Within HSE, K2NiF4-type Ca₂GeO₄ is found to have a calculated lowest direct bandgap of 5.65 eV, a mass per unit volume of 4.42 g/cm³ and an energy relative to competing phases of 133 meV atom⁻¹. Experimentally, it has a density of 4.42 g/cm³ (K2NiF4 type, 298 K, X-ray density, X-ray powder diffraction).
Cs₂NaSb₇ (space group P1) was studied in HSEsol, where its calculated lowest direct bandgap equals 1.35 eV and its mass per unit volume equals 4.53 g/cm³.
AsRbSn (space group P6₃mc) was studied in HSE, where its calculated lowest direct bandgap equals 0.71 eV.
Within r²SCAN, Ba2Fe2OS2F2 (space group I4/mmm) is found to have a calculated lowest direct bandgap of 0.81 eV.
I₄SrZn (space group I4₁/a) was studied in HSEsol, where its calculated lowest direct bandgap equals 3.52 eV, its mass per unit volume equals 4.97 g/cm³ and its energy relative to competing phases equals 38 meV atom⁻¹.
Within HSE, Cs2Nb3Tc3Te6 (space group P-6) is found to have a calculated lowest direct bandgap of 1.06 eV and a calculated fundamental gap including spin–orbit effects of 0.97 eV.
Within HSE, CaCuLaS₃ (space group Pmmn) is found to have a calculated lowest direct bandgap of 0.82 eV.
K2SnF6 (space group Fm-3m) was studied in PBE0, where its calculated lowest direct bandgap equals 8.76 eV, its mass per unit volume equals 3.22 g/cm³ and its energy relative to competing phases equals 51 meV atom⁻¹.